Simulation summary

Calculations on Al(acac)I adsorbed on Al-terminated θ-CuAl2(001) (acac: acetylacetonate) with rev-vdW-DF2 (remark: the surface itself rearranges) yield a Al-I bond length within the adsorbate of 2.53 Å. With rev-vdW-DF2, we obtain for Al(EtCp)I adsorbed on Al/Co-terminated CoAl(110) a Al-I bond length within the adsorbate of 2.54 Å. Calculations on Al(C2H5)2I on Al-terminated Al3Ta(110) with rev-vdW-DF2 (remark: some starts fell apart, so it may be short-lived) yield a Al-I bond length within the adsorbate of 2.82 Å. With rev-vdW-DF2, we obtain for Al(CH2CHCH2)I(ads) on NiAl(110) with Al/Ni termination a Al-I bond length within the adsorbate of 2.65 Å.